Computed values

With rev-vdW-DF2, we obtain for atomic F adsorbed on Ir(211) precovered with 12.8 F per nm² (1.09 nm² cell) a shortest interfacial F–Ir bond, adsorbate F to surface Ir of 1.91 Å.